Computed values

A nitrogen substitutional on phosphorus (N_P) in monoclinic K3CaHP2O8 (C2/m, no. 12) (1-in-8 replacement) was studied in RS-DDH, where its calculated largest Eg near the Fermi energy equals 8.831 eV and its calculated occupied-unoccupied gap equals 8.831 eV.
Within HSE06+D3(BJ), Sb substituting for Te (site 2 of 2) in Mo2SSe2Te (Cm) (1 in 4) is found to have a calculated largest Eg near the Fermi energy of 0.755 eV and a calculated occupied-unoccupied gap of 0.000 eV.
A cadmium substitutional on lithium (Cd_Li) in trigonal KLi2AcBi2 (P-3m1, no. 164) (1-in-8 replacement) was studied in DFT-r2SCAN, where its lattice constant a equals 4.912 angstrom, its cell length c equals 9.282 angstrom, its mean dopant–neighbour distance over the 3 closest atoms equals 2.938 angstrom and its ΔV/V (per-atom volumes) equals 0.834 %.
Neutral gold on the gallium site (Au_Ga) (4-fold site) in tetragonal Ca2MgAu4Ga3 (P-4m2, no. 115) (supercell of 30 atoms) was studied in DFT (LDA), where its DOS within ~0.4 eV of EF equals 0.429 states/eV per atom.
monoclinic Ca2GdO3 (C2/m, no. 12) was studied in DFT-PBEsol, where its DOS within ~0.4 eV of EF equals 0.342 states/eV per atom and its largest on-site spin moment equals 6.844 Bohr magnetons.
The neutral barium self-interstitial (Ba_i) in orthorhombic BaPbSn2O6 (Pmm2, no. 25) (40-site supercell, all Δμ = 0 relative to the elemental phases) was studied in DFT-PBEsol, where its energy of formation equals 4.14 eV.
The (110) facet of chalcopyrite BeGeAs2 (15.3 Å slab) was studied in MACE-MPA-0 (machine-learned potential), where its surface energy σ equals 0.69 J/m².
Within HLE17, a 2D sheet of trigonal CrSCl (P3m1, no. 156) (3 ML) (remark: doubtful) is found to have an E_vac − E_VBM of 7.93 eV.
A tellurium substitutional on sulfur (Te_S) in rhombohedral GaS (R-3m, no. 166) (1-in-26 replacement) was studied in r²SCAN+D3(BJ)-ATM, where its substitutional energy equals 1.12 eV.
A (110) film of Ta5W4Ru (about 9 Å thick, with Co for the outermost Ru) was studied in vdW-DF2, where its WF equals 4.91 eV.
Within MACE-MPA-0 (machine-learned potential), the (0001) facet of trigonal MnPt2Ni9 (P-3m1, no. 164) (6.2 Å slab) is found to have a surface energy σ of 1.79 J/m².
Within vdW-DF-cx, a 2D sheet of monoclinic Ti2Sn3S4Se6 (Cm, no. 8) (number of layers: 1) is found to have an E_vac − E_VBM of 5.95 eV.